Calculated properties

When V4Nb2N3 in No. 12 is calculated with DFT (PBE), the calculated VBM–CBM gap is 0.00 eV.